Compound & System & Functional & Remark & ¹⁷O QCC (C_Q) [MHz] \\
\hline
InGaZnO4 (amorphous, quench rate = 270 K/ps) & O atom (bonded to 1 In, 1 Ga and 2 Zn at 1.85 to 2.45 Å), undefected host, quenched structure no. 3 & LAK on r2SCAN geometries & such values missed their lab check; a learned potential made the glass & 2.28 \\